Simulation summary

With r2SCAN+rVV10, we obtain for Rh ad-cluster of 5 atoms on Ru(0001) (best structure from the search, no reaction with the substrate) (remark: this method missed its lab check; the program warned about an electronic state) an energy released per atom when isolated adatoms aggregate into the cluster (positive if exothermic) of 0.43 eV, an energy per atom relative to the bulk metal of 0.45 eV, an average binding energy per atom of the supported cluster, free-atom reference (positive = bound) of 5.34 eV and a ΔE of fission into supported clusters of size 3 and 2 of 0.99 eV. With rev-vdW-DF2, we obtain for W3 cluster adsorbed on Si(110) with 1 ML H (H to top Si atom ratio of 1:1) (lowest-energy structure found, surface reactions included) (remark: the same calculation in r2SCAN+rVV10 missed its lab check; it reacts with the surface, and a lower structure may well be missing) an energy released per atom when isolated adatoms aggregate into the cluster (positive if exothermic) of 0.70 eV, an energy per atom relative to the bulk metal of 2.66 eV and an average binding energy per atom of the supported cluster, free-atom reference (positive = bound) of 6.07 eV. With r2SCAN+rVV10, we obtain for a 5-atom Ru cluster on bare TiN(111), ending in Ti (lowest form found, unreacted with the surface) (remark: this method missed its lab check; a much lower form may have been missed; a larger cell may hold a lower, longer shape; the program warned about an electronic state; the slab's magnetism may be an artefact) an energy released per atom when isolated adatoms aggregate into the cluster (positive if exothermic) of 0.03 eV, a dissociation energy for loss of one atom as an isolated adatom of -0.10 eV, an energy per atom relative to the bulk metal of 0.31 eV, an average binding energy per atom of the supported cluster, free-atom reference (positive = bound) of 6.36 eV and a ΔE of fission into supported clusters of size 3 and 2 of -0.04 eV. Calculations on Ti_3 cluster on the clean Ta-terminated θ-TaN(0001) surface (best structure from the search, no reaction with the substrate) with RPBE (remark: the same calculation in r2SCAN+rVV10 missed its lab check) yield an energy released per atom when isolated adatoms aggregate into the cluster (positive if exothermic) of 0.08 eV, a dissociation energy for loss of one atom as an isolated adatom of 0.40 eV, an energy per atom relative to the bulk metal of -0.13 eV and an average binding energy per atom of the supported cluster, free-atom reference (positive = bound) of 4.94 eV. Calculations on 4-atom Al nucleus on a substrate-free MoS2 monolayer with one S vacancy for every 16 top S sites (best structure from the search, no reaction with the substrate) with rev-vdW-DF2 (remark: the same calculation in r2SCAN+rVV10 missed its lab check; each separated part has a vacancy of its own) yield an energy released per atom when isolated adatoms aggregate into the cluster (positive if exothermic) of 0.19 eV, a dissociation energy for loss of one atom as an isolated adatom of 0.16 eV and a ΔE of fission into supported clusters of size 2 and 2 of -0.35 eV. With rev-vdW-DF2, we obtain for an adsorbed gold cluster of 5 atoms on single-layer WSe2 (best structure from the search, no reaction with the substrate) (remark: the same calculation in r2SCAN+rVV10 missed its lab check) an energy released per atom when isolated adatoms aggregate into the cluster (positive if exothermic) of 1.20 eV, a dissociation energy for loss of one atom as an isolated adatom of 1.19 eV, an energy per atom relative to the bulk metal of 1.31 eV, an average binding energy per atom of the supported cluster, free-atom reference (positive = bound) of 2.06 eV and a ΔE of fission into supported clusters of size 3 and 2 of 1.28 eV. With r2SCAN+rVV10, we obtain for W ad-cluster of 5 atoms on Ta(110) (best structure from the search, no reaction with the substrate) (remark: this method missed its lab check) an energy released per atom when isolated adatoms aggregate into the cluster (positive if exothermic) of 0.65 eV, a dissociation energy for loss of one atom as an isolated adatom of 0.69 eV, an energy per atom relative to the bulk metal of 1.21 eV, an average binding energy per atom of the supported cluster, free-atom reference (positive = bound) of 7.14 eV and a ΔE of fission into supported clusters of size 3 and 2 of 1.33 eV. With rev-vdW-DF2, we obtain for a 5-atom Sb cluster on α-cristobalite SiO2(101) with 4.9 F per nm² (lowest form found, unreacted with the surface) (remark: the same calculation in r2SCAN+rVV10 missed its lab check) an energy released per atom when isolated adatoms aggregate into the cluster (positive if exothermic) of 2.20 eV, a dissociation energy for loss of one atom as an isolated adatom of 1.62 eV, an average binding energy per atom of the supported cluster, free-atom reference (positive = bound) of 2.36 eV and a ΔE of fission into supported clusters of size 3 and 2 of 2.23 eV. Calculations on a 6-atom aluminum nucleus on the clean α-Al2O3(0001) surface (best structure from the search, no reaction with the substrate) with DFT-PBEsol (remark: the same calculation in r2SCAN+rVV10 missed its lab check; a cluster changed between flat and heaped in this method; the flat form isn't level) yield an energy released per atom when isolated adatoms aggregate into the cluster (positive if exothermic) of 0.58 eV, a dissociation energy for loss of one atom as an isolated adatom of 0.76 eV, an energy per atom relative to the bulk metal of 0.49 eV, an average binding energy per atom of the supported cluster, free-atom reference (positive = bound) of 3.32 eV, a ΔE of fission into supported clusters of size 4 and 2 of 1.53 eV and a ΔE of fission into supported clusters of size 3 and 3 of 1.65 eV. Calculations on Al_2 on clean NiAl(110) (best structure from the search, no reaction with the substrate) with r2SCAN+rVV10 (remark: this method missed its lab check) yield an energy released per atom when isolated adatoms aggregate into the cluster (positive if exothermic) of 0.18 eV, a dissociation energy for loss of one atom as an isolated adatom of 0.37 eV, an energy per atom relative to the bulk metal of 0.09 eV and an average binding energy per atom of the supported cluster, free-atom reference (positive = bound) of 3.65 eV. With RPBE, we obtain for Bi ad-cluster of 4 atoms on Ti(0001) (best structure from the search, no reaction with the substrate) (remark: the same calculation in r2SCAN+rVV10 missed its lab check; the slab's magnetism may be an artefact) an energy released per atom when isolated adatoms aggregate into the cluster (positive if exothermic) of 0.00 eV, a dissociation energy for loss of one atom as an isolated adatom of -0.10 eV, an average binding energy per atom of the supported cluster, free-atom reference (positive = bound) of 3.60 eV and a ΔE of fission into supported clusters of size 2 and 2 of -0.08 eV. With r2SCAN+rVV10, we obtain for a 3-atom Mn cluster on single-layer hexagonal BN (best structure from the search, no reaction with the substrate) (remark: this method missed its lab check) an energy released per atom when isolated adatoms aggregate into the cluster (positive if exothermic) of 0.69 eV, a dissociation energy for loss of one atom as an isolated adatom of 1.34 eV and an average binding energy per atom of the supported cluster, free-atom reference (positive = bound) of 0.85 eV. With DFT-PBEsol, we obtain for Co_3 on clean InP(110) (lowest-energy structure found, surface reactions included) (remark: the same calculation in r2SCAN+rVV10 missed its lab check; an atom lies within the surface; it reacts with the surface, and a lower structure may well be missing) an energy released per atom when isolated adatoms aggregate into the cluster (positive if exothermic) of 1.20 eV, an energy per atom relative to the bulk metal of 0.69 eV and an average binding energy per atom of the supported cluster, free-atom reference (positive = bound) of 5.13 eV. With DFT-PBEsol, we obtain for Ni_2 on clean MgO(100) (best structure from the search, no reaction with the substrate) (remark: the same calculation in r2SCAN+rVV10 missed its lab check) an energy released per atom when isolated adatoms aggregate into the cluster (positive if exothermic) of 0.64 eV, a dissociation energy for loss of one atom as an isolated adatom of 1.28 eV, an energy per atom relative to the bulk metal of 2.73 eV and an average binding energy per atom of the supported cluster, free-atom reference (positive = bound) of 2.73 eV. With RPBE, we obtain for Co_6 on clean RuO2(110) (best structure from the search, no reaction with the substrate) (remark: the same calculation in r2SCAN+rVV10 missed its lab check; the slab's magnetism may be an artefact) an energy released per atom when isolated adatoms aggregate into the cluster (positive if exothermic) of 0.39 eV, a dissociation energy for loss of one atom as an isolated adatom of 0.09 eV, an energy per atom relative to the bulk metal of 1.00 eV and an average binding energy per atom of the supported cluster, free-atom reference (positive = bound) of 3.35 eV. Calculations on W_2 on clean TiC(100) (best structure from the search, no reaction with the substrate) with DFT-PBEsol (remark: the same calculation in r2SCAN+rVV10 missed its lab check) yield an energy released per atom when isolated adatoms aggregate into the cluster (positive if exothermic) of 0.22 eV, a dissociation energy for loss of one atom as an isolated adatom of 0.44 eV, an energy per atom relative to the bulk metal of 3.02 eV and an average binding energy per atom of the supported cluster, free-atom reference (positive = bound) of 6.13 eV. With DFT-PBEsol, we obtain for ZnO(10-10)-supported Ag_6 (clean surface, wurtzite phase) (best structure from the search, no reaction with the substrate) (remark: the same calculation in r2SCAN+rVV10 missed its lab check) an energy released per atom when isolated adatoms aggregate into the cluster (positive if exothermic) of 0.99 eV, a dissociation energy for loss of one atom as an isolated adatom of 1.00 eV, an energy per atom relative to the bulk metal of 0.91 eV, an average binding energy per atom of the supported cluster, free-atom reference (positive = bound) of 2.18 eV, a ΔE of fission into supported clusters of size 4 and 2 of 0.60 eV and a ΔE of fission into supported clusters of size 3 and 3 of 1.07 eV. With r2SCAN+rVV10, we obtain for a 4-atom Rh cluster on bare β-Mo2N(001) (best structure from the search, no reaction with the substrate) (remark: this method missed its lab check; the slab's magnetism may be an artefact) an energy released per atom when isolated adatoms aggregate into the cluster (positive if exothermic) of 0.03 eV, an energy per atom relative to the bulk metal of 0.61 eV and an average binding energy per atom of the supported cluster, free-atom reference (positive = bound) of 5.17 eV. With rev-vdW-DF2, we obtain for a 5-atom Al cluster on graphene (lowest form found, unreacted with the surface) (remark: the same calculation in r2SCAN+rVV10 missed its lab check; a larger cell may hold a lower, longer shape) an energy released per atom when isolated adatoms aggregate into the cluster (positive if exothermic) of 0.73 eV, a dissociation energy for loss of one atom as an isolated adatom of 1.60 eV, an energy per atom relative to the bulk metal of 1.52 eV, an average binding energy per atom of the supported cluster, free-atom reference (positive = bound) of 1.83 eV and a ΔE of fission into supported clusters of size 3 and 2 of 2.63 eV. With DFT-PBEsol, we obtain for Cu ad-cluster of 3 atoms on Ir(111) (best structure from the search, no reaction with the substrate) (remark: the same calculation in r2SCAN+rVV10 missed its lab check) an energy released per atom when isolated adatoms aggregate into the cluster (positive if exothermic) of 0.20 eV, a dissociation energy for loss of one atom as an isolated adatom of 0.43 eV, an energy per atom relative to the bulk metal of 0.29 eV and an average binding energy per atom of the supported cluster, free-atom reference (positive = bound) of 3.79 eV. Calculations on a 2-atom Ir cluster on W(110), with half a layer of O in threefold hollows (2×1) (lowest form found, including any reaction with the surface) with DFT-PBEsol (remark: the same calculation in r2SCAN+rVV10 missed its lab check; it reacts with the surface, and a lower structure may well be missing) yield an energy released per atom when isolated adatoms aggregate into the cluster (positive if exothermic) of 0.11 eV, an energy per atom relative to the bulk metal of 1.32 eV and an average binding energy per atom of the supported cluster, free-atom reference (positive = bound) of 7.06 eV. Calculations on the Ir_3 cluster supported on bare rutile TiO2(110) (best structure from the search, no reaction with the substrate) with r2SCAN+rVV10 (remark: this method missed its lab check; depends on the slab's thickness) yield an energy released per atom when isolated adatoms aggregate into the cluster (positive if exothermic) of 1.78 eV, a dissociation energy for loss of one atom as an isolated adatom of 2.71 eV, an energy per atom relative to the bulk metal of 3.13 eV and an average binding energy per atom of the supported cluster, free-atom reference (positive = bound) of 4.45 eV. Calculations on W_2 on clean AlN(10-10) (best structure from the search, no reaction with the substrate) with DFT-PBEsol (remark: the same calculation in r2SCAN+rVV10 missed its lab check) yield an energy released per atom when isolated adatoms aggregate into the cluster (positive if exothermic) of 1.62 eV, a dissociation energy for loss of one atom as an isolated adatom of 3.24 eV, an energy per atom relative to the bulk metal of 3.56 eV and an average binding energy per atom of the supported cluster, free-atom reference (positive = bound) of 5.58 eV. Calculations on a 2-atom Mo cluster on chlorinated monoclinic HfO2(-111), with 2.3 terminal Cl and 6.9 bridging Cl per nm² (lowest-energy structure found, surface reactions included) with r2SCAN+rVV10 (remark: this method missed its lab check; may include a change of the surface itself; it reacts with the surface, and a lower structure may well be missing) yield an energy released per atom when isolated adatoms aggregate into the cluster (positive if exothermic) of 1.30 eV, an energy per atom relative to the bulk metal of 3.12 eV and an average binding energy per atom of the supported cluster, free-atom reference (positive = bound) of 2.87 eV.